Calculated properties

1. TiAg3 [P4/nmm]: r²SCAN energy of formation -0.03 eV/atom
2. orthorhombic HgNi2Tb6 [Immm]: r²SCAN volume 25.0 Å³/atom
3. monoclinic CsTe4(0 0 1) [P21/c]: r²SCAN ionization energy 3.76 eV
4. tetragonal Al2InPd5 [I4/mmm]: r²SCAN energy of formation -0.76 eV/atom
5. cubic Ni2TiMg3 [Fd-3m]: isotropic Eliashberg theory in r2SCAN superconducting temperature by isotropic Eliashberg theory in r2SCAN, with any correction for spin-orbit coupling 0.0 K
6. hexagonal InSc3: r2SCAN, for the best-conducting or the mean polarisation (remark: above a zero of ε1 at 0.57 eV that is too damped to count) energy of the lowest plasmon for the best-conducting or the mean polarisation 12.88 eV
7. orthorhombic Cu5Rh5La2 [Pmmm]: r²SCAN volume 16.3 Å³/atom
8. Al2VO5 [C2/c]: r2SCANh net moment 0.00 μB/atom